{"formula": "lanthanum fluoride", "sg": "P-3m1, No. 164", "xc": "r²SCAN", "K0 [GPa]": 65, "measured": "LaF3 (phase not stated): bulk modulus 160.5 GPa (high-pressure phase)"}
{"formula": "FePt2", "sg": "I4/mmm", "xc": "r2SCAN with spin-orbit coupling in second variation", "orbital contribution μL to the moment of the most magnetic atom in r²SCAN [μ_B]": 0.045}
{"formula": "Ti7CrAl24", "sg": "P4/mmm", "xc": "r²SCAN", "E_f [eV atom⁻¹]": -0.39}
{"formula": "sodium iron silicide Na2Fe3Si3", "sg": "P21/m, No. 11", "xc": "r²SCAN", "E_f [eV atom⁻¹]": 0.01}
{"formula": "palladium rhodium selenide Pd7RhSe8", "sg": "P-4, No. 81", "case": "double counting: fixed, bands: pbesol, kelvin: 600", "xc": "PBEsol+DMFT at 600 K with a fixed double counting, paramagnetic", "band gap of the paramagnetic state from DMFT [eV]": 0.0, "largest PM-state long-lived site magnetic moment along one axis calculated with DMFT [μ_B]": 0.84, "largest instantaneous local magnetic moment along one axis from DMFT [μ_B]": 1.32}
{"formula": "Co-Ga compound Co3Ga", "sg": "P4/mmm, No. 123", "xc": "r²SCAN", "mass per unit volume [g/cc]": 8.91, "energy above the convex hull of competing phases [meV per atom]": -9, "E_coh [eV atom⁻¹]": 4.36, "DOS at the Fermi level [per eV per atom]": 0.44}
{"formula": "Sc3BSe6", "sg": "C2/m, No. 12", "xc": "r2SCAN+rVV10", "mass per unit volume [g/cc]": 4.54, "energy above the convex hull of competing phases [meV per atom]": 156, "E_coh [eV atom⁻¹]": 4.89}
{"formula": "nickel zirconium fluoride NiZrF6", "sg": "R-3, No. 148", "xc": "r2SCAN+U", "net magnetic moment μ [μB per atom]": 0.00}
{"formula": "Sb2TeS2", "sg": "R3m, No. 160", "xc": "diffusion Monte Carlo on cohesion (with LDA's fixed nodes, against r2SCAN+rVV10)", "DMC correction to E_coh [eV atom⁻¹]": -0.13}
{"formula": "CuAs2O4", "sg": "P42/mbc", "xc": "r2SCAN+U+rVV10", "mass per unit volume [g/cc]": 4.58, "energy above the convex hull of competing phases [meV per atom]": -6, "measured": "density 4.49 g/cm³ (trippkeite, single crystal)"}
{"formula": "BaBiS2F", "sg": "P4/nmm, No. 129", "xc": "r2SCAN+rVV10", "E_f [eV atom⁻¹]": -2.00}
{"formula": "GaGeSi2N5", "sg": "P21/c, No. 14", "xc": "r²SCAN", "mass per unit volume [g/cc]": 4.35, "E_coh [eV atom⁻¹]": 5.23}
{"formula": "BaC2O4·H2O", "sg": "C2/m, No. 12", "xc": "r2SCAN+rVV10", "net magnetic moment μ [μB per atom]": 0.00}
{"formula": "lutetium indium phosphide Lu2In3P5", "sg": "Cmc21, No. 36", "xc": "r2SCAN+rVV10", "net magnetic moment μ [μB per atom]": 0.00}
{"formula": "TlBa2Hf2TaO9", "sg": "P-3m1, No. 164", "xc": "r²SCAN", "net magnetic moment μ [μB per atom]": 0.00}
{"formula": "copper scandium oxide CuSc2O4", "sg": "P21/c, No. 14", "xc": "r²SCAN", "V/N [Å³ per atom]": 11.1}